Q: What does PET-OMat-S (machine-learned potential) give for BeS (P4₂/mnm, No. 136)?
A: The energy relative to wurtzite is 42.82 meV per atom.

Task: estimate the MACE-MPA-0 (machine-learned potential) result for GaN (P4₂/mnm, No. 136).
Answer: energy relative to wurtzite 50.98 meV per atom

Q: What does HSE12 give for AlN (R3m, No. 160) (remark: doubtful: it includes the strain energy of another functional's geometry)?
A: The energy relative to wurtzite is 17.11 meV per atom.